GeSnI4, Ag substituting for Sn in a sheet, 16.7% Ag; rSCAN; calculated largest energy gap near the Fermi level 2.195 eV; calculated HOMO-LUMO gap 0.000 eV
KLaPdO₃ (space group C2/m), (100) facet, 13.0 Å thin film; PBE; average nearest-neighbor distance ⟨dNN⟩ 2.235 Å; vertical distance between the film's topmost and bottommost nuclei 10.76 Å; smallest interatomic separation 2.015 Å
Cs2Y2Hg2Se3S3 (space group Cm); vdW-DF-cx; E_f -1.52 eV atom⁻¹
ordered Ti₀.₅Zr₀.₅N (space group R3̄m); MS2; DOS near EF (about ±0.4 eV) 0.400 states/eV per atom